First-principles data

La2Si2O7 glass, reaction Si-O + H2S → Si-SH + H-O of one molecule with one Si-O bond, at one 1.58 Å bond picked for a low product, with the attacked Si bonded to 4 O, and the leaving O to 1 Si and 2 La at angles of 103° and 147° to the bond, in the product by r2SCAN+rVV10 (remark: a learned potential made the glass; other bonds change too; the molecule falls apart with no barrier; the attacked bond doesn't fully break) → distance from the attacked Si to the leaving O 1.64 Å, distance from the attacked Si to the molecule's S 2.43 Å, distance from the molecule's S to the transferred H 3.86 Å, distance from the leaving O to the transferred H 1.03 Å